Calculated properties

Q: What does LAK give for Ti4Mn3Rh (space group #123)?
A: The average DOS within approximately ±0.4 eV of the Fermi level is 0.880 states/eV per atom.

Q: What does DFT-PBEsol give for Nb6TeS (space group #200) (1 + 1 superlattice)?
A: The average DOS within approximately ±0.4 eV of the Fermi level is 0.556 states/eV per atom.

Task: estimate the r²SCAN+rVV10 result for BaAgS2 (space group Cmcm).
Answer: average DOS within approximately ±0.4 eV of the Fermi level 0.371 states/eV per atom

Q: What does DFT-r2SCAN give for NbRuIrCu (space group #47)?
A: The average DOS within approximately ±0.4 eV of the Fermi level is 0.739 states/eV per atom.

Task: estimate the BLYP result for Ta2AsP (space group #44) (1 + 1 superlattice).
Answer: average DOS within approximately ±0.4 eV of the Fermi level 0.209 states/eV per atom

Q: What does r²SCAN-L give for BaCaHg2Ge2 (space group #187) (2 + 2 superlattice) (remark: doubtful)?
A: The average DOS within approximately ±0.4 eV of the Fermi level is 0.218 states/eV per atom.

Q: What does DFT-HSE06 give for ZrTiSi (space group #28) (2 + 2 superlattice)?
A: The average DOS within approximately ±0.4 eV of the Fermi level is 0.605 states/eV per atom.

Task: estimate the vdW-DF-C09 result for IrSi2 (space group #12).
Answer: average DOS within approximately ±0.4 eV of the Fermi level 0.286 states/eV per atom

Task: estimate the DFT-r2SCAN result for Zr4C3S (space group Cmmm).
Answer: average DOS within approximately ±0.4 eV of the Fermi level 0.271 states/eV per atom

Q: What does DFT-PBEsol give for Mg4Ag6InHg (space group #11) (2 + 2 superlattice)?
A: The average DOS within approximately ±0.4 eV of the Fermi level is 0.243 states/eV per atom.

Task: estimate the DFT-r2SCAN result for Fe2Co2Ni3Pd3 (space group Pc) (2 + 2 superlattice).
Answer: average DOS within approximately ±0.4 eV of the Fermi level 0.858 states/eV per atom, spin polarization near the Fermi level -70.67 % and maximum atom-resolved spin moment 3.014 μB

Task: estimate the DFT-HSE06 result for BaIrS2 (space group #63).
Answer: average DOS within approximately ±0.4 eV of the Fermi level 0.332 states/eV per atom

Task: estimate the HSE06+D3(BJ) result for Zr2MoWSe8 (space group Pm) (2 + 2 superlattice).
Answer: average DOS within approximately ±0.4 eV of the Fermi level 0.337 states/eV per atom

Q: What does SG4 give for Cu3Ag3In2 (space group #166) (2 + 2 superlattice)?
A: The average DOS within approximately ±0.4 eV of the Fermi level is 0.299 states/eV per atom.

Q: What does MS0 give for TiMoCu (space group P4/nmm)?
A: The average DOS within approximately ±0.4 eV of the Fermi level is 0.522 states/eV per atom.

Q: What does MS-B86bl give for PtNi4 (space group I4/m)?
A: The average DOS within approximately ±0.4 eV of the Fermi level is 1.125 states/eV per atom, the spin polarization near the Fermi level is -66.13 % and the maximum atom-resolved spin moment is 0.772 μB.

Q: What does DFT-HSE06 give for CaIrPtSi2 (space group #129)?
A: The average DOS within approximately ±0.4 eV of the Fermi level is 0.291 states/eV per atom.

Q: What does MS-B86bl give for IrCo4 (space group #87)?
A: The average DOS within approximately ±0.4 eV of the Fermi level is 0.968 states/eV per atom, the spin polarization near the Fermi level is -31.78 % and the maximum atom-resolved spin moment is 1.835 μB.

Task: estimate the BEEF-vdW result for HfZrAl3 (space group #5) (4 + 4 superlattice).
Answer: average DOS within approximately ±0.4 eV of the Fermi level 0.549 states/eV per atom

Task: estimate the DFT-HSE06 result for ZrMnZn3Cu (space group #160).
Answer: average DOS within approximately ±0.4 eV of the Fermi level 0.440 states/eV per atom, spin polarization near the Fermi level -74.39 % and maximum atom-resolved spin moment 3.972 μB

Q: What does DFT-r2SCAN give for TaTiSi2 (space group P21/m) (4 + 4 superlattice)?
A: The average DOS within approximately ±0.4 eV of the Fermi level is 0.472 states/eV per atom.

Q: What does WC give for ZrHfSi2 (space group #31)?
A: The average DOS within approximately ±0.4 eV of the Fermi level is 0.302 states/eV per atom.

Task: estimate the r²SCAN+D3(BJ) result for Hf4RuRh3 (space group #38).
Answer: average DOS within approximately ±0.4 eV of the Fermi level 0.402 states/eV per atom

Task: estimate the DFT (LDA) result for NbRuCoAl (space group #216).
Answer: average DOS within approximately ±0.4 eV of the Fermi level 0.848 states/eV per atom, spin polarization near the Fermi level 13.06 % and maximum atom-resolved spin moment 0.378 μB